r²SCAN+D3(BJ)-ATM run on NbVO4(110) surface (space group C2/m), 11.0 Å thick finished: E_vac − E_VBM = 4.84 eV
MS0 run on NiF3 (space group R-3), (11-20) surface, 4.8 Å film finished: E_vac − E_VBM = 9.35 eV